Calculated properties

compound, space group, theory, Al NQCC (absolute value) [MHz], highest Al NQR frequency [MHz], Vzz(Cr) [×10²¹ V/m²], EFG asymmetry (Cr), Cr NQCC (absolute value) [MHz], highest Cr NQR frequency [MHz]
GaAl2CrS6, C2/c, r2SCAN meta-GGA, 3.65, 0.989, 0.60, 0.59, 2.19, 1.16